formula; space group; functional; calculated bandgap energy [eV]
TlY2P3; P-6m2, hexagonal; DFT (PBE); 0.00